Computed values

With HISS, we obtain for H interstitial in amorphous In-Sn-O (In:Sn = 9:1) (mean over samples) (remark: a learned potential made the glass; the activation energy is too high, to judge by measurements on In-Ga-Zn oxides) an Em (long-range, from the deepest site), q = +1 of 1.33 eV.

Calculations on interstitial H in amorphous Ga-Zn oxide (Ga:Zn = 1:2) (156-atom sample no. 6) with HSE06 (relaxed in HSE06) (remark: a learned potential made the glass; the activation energy is too high, to judge by measurements) yield an Em (long-range, from the deepest site), q = +1 of 1.19 eV.

With DD-PBE0, we obtain for H interstitial in amorphous Sn-Zn-O (Sn:Zn = 1:1) (155-atom sample no. 6) (remark: a learned potential made the glass; the activation energy is too high, to judge by measurements on In-Ga-Zn oxides) an Em (long-range, from the deepest site), q = +1 of 1.24 eV.

Calculations on H interstitial in amorphous In-Si-O (In:Si = 5:1) (155-atom sample no. 5) with HSE06 (relaxed in HSE06) (remark: a learned potential made the glass; the activation energy is too high, to judge by measurements on In-Ga-Zn oxides) yield an Em (long-range, from the deepest site), q = +1 of 1.24 eV.

With DD-PBE0, we obtain for hydrogen interstitial defect in amorphous In-Al-Zn oxide of metal composition In:Al:Zn = 3:1:2 (154-atom sample no. 3) (remark: a learned potential made the glass; the activation energy is too high, to judge by measurements on In-Ga-Zn oxides) an Em (long-range, from the deepest site), q = +1 of 1.59 eV.

Calculations on H interstitial in amorphous In-Ge-O (In:Ge = 5:1) (155-atom sample no. 4) with HISS (remark: a learned potential made the glass; the activation energy is too high, to judge by measurements on In-Ga-Zn oxides) yield an Em (long-range, from the deepest site), q = +1 of 1.20 eV.

Calculations on interstitial H in amorphous In-Sn-Zn oxide (In:Sn:Zn = 1:1:1) (150-atom sample no. 6) with DFT (r2SCAN) (remark: a learned potential made the glass; the activation energy is too high, to judge by measurements on In-Ga-Zn oxides) yield an Em (long-range, from the deepest site), q = +1 of 1.36 eV.

Calculations on interstitial H in amorphous In2O3 (in cells of 150 atoms) (150-atom sample no. 4) with hybrid DFT (HSE06) (remark: a learned potential made the glass; the activation energy is too high, to judge by measurements on In-Ga-Zn oxides) yield an Em (long-range, from the deepest site), q = +1 of 1.35 eV.